crystal, symmetry, system, theory, remark, formation energy from the elements [eV atom⁻¹]
Zn2STe, "I-42d, #122", -, WC, doubtful: it includes the strain energy of another functional's geometry, -0.57
LiAg3Cu2P2S8, C2, -, PET-OMat-S+D3(BJ) (machine-learned potential), -, -0.42
Hf2TiZrO8, I-4, -, DFT-PBEsol, -, -3.49
Mo2WSSe5, "Cm, #8", "freestanding sheet, 1 ML", PET-OMAD-S+D3(BJ) (machine-learned potential), -, -0.56
RbNaSe, P4/nmm, -, PET-OMAD-S (machine-learned potential), -, -1.08
Ca2La2AlGaS8, Pm, -, WC, doubtful: it includes the strain energy of another functional's geometry, -1.75
NiCa2, "Cmcm, #63", -, MACE-MPA-0 (machine-learned potential), -, -0.10
fluorite-type Sn2Pt, -, -, PET-OMAD-S (machine-learned potential), -, -0.48